Calculated properties

We ran OFR2 on Cr replacing Mo (Cr_Mo) (site 1 of 2) in δ3-MoN (1/16 substitution) and found that its density of states N(E) averaged over approximately EF ± 0.4 eV is 0.411 states/eV per atom. We ran DFT-PBEsol on a neutral Si vacancy (V_Si) in RhMgSi₂ (Cmcm) (supercell of 32 atoms) and found that its density of states N(E) averaged over approximately EF ± 0.4 eV is 0.309 states/eV per atom. When the (112̄0) facet of NiAs-type AlP (P6₃/mmc) (8.9 Å slab) is calculated with r2SCAN+D4, the density of states N(E) averaged over approximately EF ± 0.4 eV is 0.183 states/eV per atom. When a neutral Ta-on-Rh antisite (Ta_Rh) in RhRu₂Ta (P4/mmm) (supercell of 32 atoms) is calculated with DFT-PBEsol, the density of states N(E) averaged over approximately EF ± 0.4 eV is 0.909 states/eV per atom. When PdNb2S4Se2 (C2/m) is calculated with DFT-r2SCAN, the density of states N(E) averaged over approximately EF ± 0.4 eV is 0.156 states/eV per atom. When Sb replacing Nb (Sb_Nb) (site 3 of 3) in Nb₃HfCN₂ (C2) (1/15 substitution) is calculated with DFT-HSE06, the density of states N(E) averaged over approximately EF ± 0.4 eV is 0.298 states/eV per atom. When Al₄Ag₂MoNb (Pmm2) is calculated with mBEEF, the density of states N(E) averaged over approximately EF ± 0.4 eV is 0.648 states/eV per atom. We ran DFT-PBEsol on a neutral Zr vacancy (V_Zr) in rock-salt ZrN (Fm3̄m) (supercell of 32 atoms) and found that its density of states N(E) averaged over approximately EF ± 0.4 eV is 0.318 states/eV per atom.